Y-substituted wurtzite Al0.67Sc0.33N (16.7% cation-site substitution), (0001) film, biaxial strain ε = +1%, one quasi-random cation arrangement in an Al24Sc16Y8N48 cell; DFT (PBEsol) (remark: the same calculation in r2SCAN+rVV10 missed its lab check); high-frequency dielectric constant perpendicular to the c axis 5.95; high-frequency dielectric constant parallel to the c axis 6.29
wurtzite GaN co-doped with Zn (16.7% of cation sites) and Zr (16.7% of cation sites), (0001) film, biaxial strain ε = -2%, one quasi-random cation arrangement in a Ga32Zn8Zr8N48 cell; r2SCAN+rVV10 (remark: this method missed its lab check); high-frequency dielectric constant perpendicular to the c axis 6.05; high-frequency dielectric constant parallel to the c axis 6.30
wurtzite GaN co-doped with Li (8.33% of cation sites) and Ta (8.33% of cation sites), stress-free, Ga40Li4Ta4N48 SQS supercell, one configuration; r2SCAN meta-GGA (remark: the same calculation in r2SCAN+rVV10 missed its lab check); high-frequency dielectric constant perpendicular to the c axis 5.73; high-frequency dielectric constant parallel to the c axis 6.04
Y-substituted wurtzite Al0.67Sc0.33N (2.08% cation-site substitution), stress-free, Al31Sc16YN48 SQS supercell, one configuration; HSE06 hybrid DFT (remark: the same calculation in r2SCAN+rVV10 missed its lab check); high-frequency dielectric constant perpendicular to the c axis 4.79; high-frequency dielectric constant parallel to the c axis 5.00
Sc-substituted wurtzite GaN (41.7% cation-site substitution), (0001) film, biaxial strain ε = -1%, one quasi-random cation arrangement in a Ga28Sc20N48 cell; r2SCAN meta-GGA (remark: the same calculation in r2SCAN+rVV10 missed its lab check); high-frequency dielectric constant perpendicular to the c axis 5.77; high-frequency dielectric constant parallel to the c axis 5.96
w-Zn0.67Mg0.33O containing uncompensated V_O at 6.25% of the O sites, stress-free, Zn32Mg16O45 SQS supercell, one configuration; DFT (PBEsol) (remark: the same calculation in r2SCAN+rVV10 missed its lab check); high-frequency dielectric constant perpendicular to the c axis 4.38; high-frequency dielectric constant parallel to the c axis 4.50
layer-ordered wurtzite AlN with B on 8.33% of cation sites, filling one basal plane after the next adjacent one, Al44B4N48 supercell, cell shape and volume relaxed to zero stress; r2SCAN meta-GGA (remark: the same calculation in r2SCAN+rVV10 missed its lab check); high-frequency dielectric constant perpendicular to the c axis 4.27; high-frequency dielectric constant parallel to the c axis 4.42
Nd-substituted wurtzite AlN (33.3% cation-site substitution), stress-free, Al32Nd16N48 SQS supercell, one configuration; r2SCAN meta-GGA (remark: the same calculation in r2SCAN+rVV10 missed its lab check); high-frequency dielectric constant perpendicular to the c axis 5.76; high-frequency dielectric constant parallel to the c axis 5.74
wurtzite ZnO co-doped with Li (4.17% of cation sites) and B (4.17% of cation sites), stress-free, Zn44Li2B2O48 SQS supercell, one configuration; HSE06 hybrid DFT (remark: the same calculation in r2SCAN+rVV10 missed its lab check); high-frequency dielectric constant perpendicular to the c axis 3.66; high-frequency dielectric constant parallel to the c axis 3.71
wurtzite ZnO with Li on 25% of the cation sites and Ga on 25% of the cation sites, stress-free, one quasi-random Zn24Li12Ga12O48 cell; r2SCAN meta-GGA (remark: the same calculation in r2SCAN+rVV10 missed its lab check); high-frequency dielectric constant perpendicular to the c axis 3.78; high-frequency dielectric constant parallel to the c axis 3.85
B-substituted wurtzite Al0.67Sc0.33N (12.5% cation-site substitution), stress-free, Al26Sc16B6N48 SQS supercell, one configuration; r2SCAN+rVV10 (remark: this method missed its lab check); high-frequency dielectric constant perpendicular to the c axis 5.20; high-frequency dielectric constant parallel to the c axis 5.34
wurtzite AlN alloyed with Ca at 4.17% of the metal sites and O at 4.17% of the non-metal sites, stress-free, Al46Ca2N46O2 SQS supercell, one configuration; DFT (PBEsol) (remark: the same calculation in r2SCAN+rVV10 missed its lab check); high-frequency dielectric constant perpendicular to the c axis 4.56; high-frequency dielectric constant parallel to the c axis 4.78
wurtzite AlN with 4.17% of the anions replaced by P, Al48P2N46 supercell, cell shape and volume relaxed to zero stress; HSE06 hybrid DFT (remark: the same calculation in r2SCAN+rVV10 missed its lab check); high-frequency dielectric constant perpendicular to the c axis 4.32; high-frequency dielectric constant parallel to the c axis 4.57
Ge-doped wurtzite ZnO with Ge on 4.17% of cation sites and charge-compensating vacancies on 4.17% of cation sites, stress-free, Zn44Ge2O48 SQS supercell, one configuration; DFT-LDA (remark: the same calculation in r2SCAN+rVV10 missed its lab check); high-frequency dielectric constant perpendicular to the c axis 4.90; high-frequency dielectric constant parallel to the c axis 4.96
wurtzite AlN with Li on 4.17% of the cation sites and P on 4.17% of the cation sites, stress-free, one quasi-random Al44Li2P2N48 cell; r2SCAN meta-GGA (remark: the same calculation in r2SCAN+rVV10 missed its lab check); high-frequency dielectric constant perpendicular to the c axis 4.21; high-frequency dielectric constant parallel to the c axis 4.39
charge-compensated wurtzite Ga0.75Sc0.25N with 2.08% of the cation sites and 2.08% of the N sites vacant, stress-free, Ga35Sc12N47 SQS supercell, one configuration; DFT-LDA (remark: the same calculation in r2SCAN+rVV10 missed its lab check); high-frequency dielectric constant perpendicular to the c axis 6.11; high-frequency dielectric constant parallel to the c axis 6.27
wurtzite GaN with Sr on 12.5% of the cation sites and Hf on 12.5% of the cation sites, stress-free, one quasi-random Ga36Sr6Hf6N48 cell; r2SCAN+rVV10 (remark: this method missed its lab check); high-frequency dielectric constant perpendicular to the c axis 5.91; high-frequency dielectric constant parallel to the c axis 6.03
wurtzite AlN co-doped with Zn (8.33% of cation sites) and Zr (8.33% of cation sites), stress-free, Al40Zn4Zr4N48 SQS supercell, one configuration; HSE06 hybrid DFT (remark: the same calculation in r2SCAN+rVV10 missed its lab check); high-frequency dielectric constant perpendicular to the c axis 4.54; high-frequency dielectric constant parallel to the c axis 4.79
wurtzite Al0.67Sc0.33N co-doped with Zn (4.17% of cation sites) and Ti (4.17% of cation sites), stress-free, Al28Sc16Ti2Zn2N48 SQS supercell, one configuration; DFT (PBEsol) (remark: the same calculation in r2SCAN+rVV10 missed its lab check); high-frequency dielectric constant perpendicular to the c axis 5.67; high-frequency dielectric constant parallel to the c axis 6.09
wurtzite GaN with 33.3% Sc on the cation sublattice, the Sc atoms occupying only every other basal plane, Ga32Sc16N48 supercell, cell shape and volume relaxed to zero stress; r2SCAN+rVV10 (remark: this method missed its lab check); high-frequency dielectric constant perpendicular to the c axis 5.88; high-frequency dielectric constant parallel to the c axis 5.84
wurtzite GaN with La on 8.33% of the cation sites, (0001) film at -1% biaxial strain, one quasi-random Ga44La4N48 cell; DFT-LDA (remark: the same calculation in r2SCAN+rVV10 missed its lab check); high-frequency dielectric constant perpendicular to the c axis 6.11; high-frequency dielectric constant parallel to the c axis 6.33
La-substituted wurtzite Al0.75Sc0.25N (16.7% cation-site substitution), (0001) film, biaxial strain ε = -3%, one quasi-random cation arrangement in an Al28Sc12La8N48 cell; DFT (PBEsol) (remark: the same calculation in r2SCAN+rVV10 missed its lab check); high-frequency dielectric constant perpendicular to the c axis 6.31; high-frequency dielectric constant parallel to the c axis 6.45
Sc-substituted wurtzite GaN (8.33% cation-site substitution), (0001) film, biaxial strain ε = +1%, one quasi-random cation arrangement in a Ga44Sc4N48 cell; r2SCAN+rVV10 (remark: this method missed its lab check); high-frequency dielectric constant perpendicular to the c axis 5.56; high-frequency dielectric constant parallel to the c axis 5.67
wurtzite AlN co-doped with Mg (25% of cation sites) and Zr (25% of cation sites), stress-free, Al24Mg12Zr12N48 SQS supercell, one configuration; HSE06 hybrid DFT (remark: the same calculation in r2SCAN+rVV10 missed its lab check); high-frequency dielectric constant perpendicular to the c axis 4.96; high-frequency dielectric constant parallel to the c axis 5.19
wurtzite AlN with La on 33.3% of the cation sites, (0001) film at -1% biaxial strain, one quasi-random Al32La16N48 cell; r2SCAN meta-GGA (remark: the same calculation in r2SCAN+rVV10 missed its lab check); high-frequency dielectric constant perpendicular to the c axis 5.98; high-frequency dielectric constant parallel to the c axis 5.99
wurtzite ZnO co-doped with Li (8.33% of cation sites) and B (8.33% of cation sites), stress-free, Zn40Li4B4O48 SQS supercell, one configuration; r2SCAN+rVV10 (remark: this method missed its lab check); high-frequency dielectric constant perpendicular to the c axis 3.99; high-frequency dielectric constant parallel to the c axis 4.07
wurtzite GaN co-doped with Ca (8.33% of cation sites) and Ge (8.33% of cation sites), stress-free, Ga40Ca4Ge4N48 SQS supercell, one configuration; DFT (PBEsol) (remark: the same calculation in r2SCAN+rVV10 missed its lab check); high-frequency dielectric constant perpendicular to the c axis 6.04; high-frequency dielectric constant parallel to the c axis 6.21
La-doped wurtzite ZnO with La on 4.17% of cation sites and charge-compensating vacancies on 2.08% of cation sites, stress-free, Zn45La2O48 SQS supercell, one configuration; HSE06 hybrid DFT (remark: the same calculation in r2SCAN+rVV10 missed its lab check); high-frequency dielectric constant perpendicular to the c axis 3.72; high-frequency dielectric constant parallel to the c axis 3.80
wurtzite ZnO with Na on 4.17% of the cation sites and compensating vacancies on 2.08% of the O sites, stress-free, one quasi-random Zn46Na2O47 cell; DFT-LDA (remark: the same calculation in r2SCAN+rVV10 missed its lab check); high-frequency dielectric constant perpendicular to the c axis 5.03; high-frequency dielectric constant parallel to the c axis 5.04
wurtzite Al0.67Sc0.33N with Y on 8.33% of the cation sites, (0001) film at +1% biaxial strain, one quasi-random Al28Sc16Y4N48 cell; r2SCAN meta-GGA (remark: the same calculation in r2SCAN+rVV10 missed its lab check); high-frequency dielectric constant perpendicular to the c axis 5.20; high-frequency dielectric constant parallel to the c axis 5.42
Be-substituted wurtzite ZnO (25% cation-site substitution), (0001) film, biaxial strain ε = 0%, one quasi-random cation arrangement in a Zn36Be12O48 cell; DFT (PBEsol) (remark: the same calculation in r2SCAN+rVV10 missed its lab check); high-frequency dielectric constant perpendicular to the c axis 4.31; high-frequency dielectric constant parallel to the c axis 4.41
wurtzite Al0.75Sc0.25N alloyed with Zn at 8.33% of the metal sites and O at 8.33% of the non-metal sites, stress-free, Al32Sc12Zn4N44O4 SQS supercell, one configuration; r2SCAN meta-GGA (remark: the same calculation in r2SCAN+rVV10 missed its lab check); high-frequency dielectric constant perpendicular to the c axis 4.77; high-frequency dielectric constant parallel to the c axis 4.96